Computed values

At the r2SCAN level, MAX-phase Nb2GaC shows a V/N of 14 Å³/atom.
At the r2SCAN with HSE06 band edges level, a Co dopant on a Cu site in tetragonal CaCuN (No. 131) (remark: further charges may be stable) shows a (+/0) thermodynamic transition level above the valence band edge of 0.55 eV and a (+/0) thermodynamic transition level below the conduction band edge of 0.83 eV.
At the r2SCAN level, a neutral Mg vacancy in MgAuGa (P-62m) (Mg-rich) shows an E_f of 1.5 eV.
According to HSE06, a Ge dopant on an Y site paired with a native O interstitial in bixbyite Y2O3 (remark: Ge_Y–O_i(-1) is lower with its parts further apart) has a binding energy of the complex (energy cost of separating the pair) for E_F = E_v + E_g/2 of 0.44 eV.